Q: What does r2SCAN+U ΔSCF give for CaLu2HfO6 (Pc)?
A: The Stokes shift of Eu²⁺ is 1.47 eV.